Relaxed structures from a DFT study of the reaction RhCl(CO)2* → Rh(CO)2* + Cl* on Al/Rh-terminated RhAl(110) precovered with 5.9 CH3 per nm²

They can include metastable forms and reference structures, such as a clean host or a free molecule. Learned potentials proposed many of the starting structures, and made any amorphous part.

A slab (Al32C6H18Rh32), relaxed in rev-vdW-DF2 with the first 32 atoms held:
88
Lattice="10.3569 0 0 -3.4523 9.7646 0 0 0 25" pbc="T T F"
Rh 0.863 1.221 6
Al 3.452 1.221 6
Rh 6.042 1.221 6
Al 8.631 1.221 6
Al 0 3.662 6
Rh 2.589 3.662 6
Al 5.178 3.662 6
Rh 7.768 3.662 6
Rh -0.863 6.103 6
Al 1.726 6.103 6
Rh 4.315 6.103 6
Al 6.905 6.103 6
Al -1.726 8.544 6
Rh 0.863 8.544 6
Al 3.452 8.544 6
Rh 6.042 8.544 6
Al 0 0 8.114
Rh 2.589 0 8.114
Al 5.178 0 8.114
Rh 7.768 0 8.114
Rh -0.863 2.441 8.114
Al 1.726 2.441 8.114
Rh 4.315 2.441 8.114
Al 6.905 2.441 8.114
Al -1.726 4.882 8.114
Rh 0.863 4.882 8.114
Al 3.452 4.882 8.114
Rh 6.042 4.882 8.114
Rh -2.589 7.324 8.114
Al 0 7.324 8.114
Rh 2.589 7.324 8.114
Al 5.179 7.324 8.114
Rh 0.86 1.223 10.19
Rh 6.024 1.224 10.194
Rh 2.595 3.657 10.195
Rh 7.796 3.652 10.197
Rh -0.845 6.08 10.195
Rh 4.311 6.104 10.185
Al 6.916 6.094 10.225
Rh 6.044 8.546 10.187
Rh 0.839 8.571 10.197
Al 3.439 8.552 10.223
Al 3.444 1.232 10.294
Al 8.623 1.208 10.27
Al 0.009 3.655 10.299
Al 5.186 3.675 10.266
Al 1.733 6.113 10.271
Al -1.737 8.534 10.271
Al 6.896 2.443 12.33
Rh 6.054 4.952 12.265
Al -0.01 7.326 12.324
Al 5.172 7.326 12.333
Rh 7.705 7.285 12.275
Rh 2.637 7.365 12.268
Rh 4.287 9.7 12.27
Al 5.123 0.038 12.406
Al 1.726 2.45 12.369
Rh 9.453 2.389 12.384
Rh 4.344 2.519 12.361
Al -1.681 4.853 12.423
Rh 0.891 4.931 12.383
Al 3.452 4.907 12.387
Rh -0.901 9.735 12.379
Al 6.894 9.758 12.375
C 7.608 5.659 14.146
C 2.764 9.031 14.128
C 9.448 2.163 14.547
C 4.971 2.493 14.46
H 6.664 5.234 14.536
H 7.668 6.702 14.519
H 2.689 7.985 14.491
H 3.717 9.434 14.525
C -1.107 9.718 14.546
C 1.072 5.04 14.552
H 6.008 2.214 14.721
H 8.424 5.119 14.665
H 1.965 9.586 14.655
H 2.304 0.978 14.937
H 9.011 1.212 14.88
H 4.304 1.767 14.945
H 0.113 2.234 14.942
H 4.795 3.486 14.894
H 1.969 4.519 14.921
H 1.114 6.074 14.915
H -2 9.181 14.893
H 8.851 2.978 14.984
H 0.194 4.542 14.979
H -0.23 9.215 14.978
